Computed values

| Formula | Symmetry | System | Functional | Remark | Result |
|---|---|---|---|---|---|
| gallium nitride | - | Cu substitutional on Ga, charge q = 0, 2S = 2, direction-averaged | PBEsol (partly with r²SCAN force constants) + T-matrix and Boltzmann transport | the same calculation in r2SCAN missed its lab check; leaves out scattering by the defect's spin or reorientation; rough, as its electronic state depends on the k-points; sensitive to a small gap between the defect's levels | defect concentration for a 10% reduction in lattice thermal conductivity at 300 K 2.1e+18 cm^-3; defect concentration for a 50% reduction in lattice thermal conductivity at 300 K 3.8e+19 cm^-3 |
| cubic BAs | F-43m | interstitial Mo, neutral | PBEsol (partly with r²SCAN force constants) + T-matrix and Boltzmann transport | the same calculation in r2SCAN missed its lab check; from a small supercell, whose images affect the defect strongly; the force constants are rough | defect concentration for a 10% reduction in lattice thermal conductivity at 300 K 2.5e+17 cm^-3; defect concentration for a 50% reduction in lattice thermal conductivity at 300 K 2.6e+18 cm^-3 |
| tetragonal rutile tin dioxide | - | P substitutional on O, defect charge +3, off-center P resembling an interstitial next to a vacancy, scattering by free carriers excluded, mean over crystal directions | HSE06 (partly with r²SCAN force constants) + T-matrix and Boltzmann transport | the same calculation in r2SCAN missed its lab check on dopants that give free carriers; the defect's scattering is probably a little low | defect concentration for a 10% reduction in lattice thermal conductivity at 300 K 5.2e+18 cm^-3; defect concentration for a 50% reduction in lattice thermal conductivity at 300 K 7.2e+19 cm^-3 |
| indium gallium zinc oxide | R3m | oxygen vacancies, ordered model, neutral defect, O site with 1 Ga and 3 Zn nearest neighbors, orientational average | r²SCAN + T-matrix and Boltzmann transport | this method missed its lab check; the real, disordered material conducts heat much less well; a lower structure may have been missed; this charge state may not be the stable one | defect concentration for a 10% reduction in lattice thermal conductivity at 300 K 3.3e+19 cm^-3; defect concentration for a 50% reduction in lattice thermal conductivity at 300 K 8.3e+20 cm^-3 |
| bixbyite indium oxide | - | Na in an interstitial position, +1 charge state, excluding phonon scattering by free carriers | PBEsol (partly with r²SCAN force constants) + T-matrix and Boltzmann transport | the same calculation in r2SCAN missed its lab check on dopants that give free carriers; the defect's scattering is probably a little low | defect concentration for a 10% reduction in lattice thermal conductivity at 300 K 1.2e+20 cm^-3 |